Simulation summary

Task: estimate the transition-state theory on rev-vdW-DF2//r2SCAN+rVV10 (no better than guessing on published processes) result for the initial uptake of bis(acetylacetonato)dicarbonylruthenium with no inhibitor on Cu2O(100) at a bridging OH coverage of 5.6 nm⁻² (a proxy for the native oxide on Cu) versus amorphous SiO2 at a surface OH coverage of 4.1 nm⁻² (precursor pressure of 10 Pa) (remark: this method missed its lab check on sticking probabilities; first steps on ideal surfaces, not a film's selectivity; one patch of a glass that a learned potential made; the limits are for a further step that takes 1 s or no time; the slab has a lower form; this approach missed its lab check on selectivity; uptake on SiO2 is rough; uptake on oxidised Cu is rough).
Answer: lower limit of log10 of the uptake rate on oxidised Cu over that on SiO2 (150 °C) -6.3 and upper limit of log10 of the uptake rate on oxidised Cu over that on SiO2 (150 °C) -0.3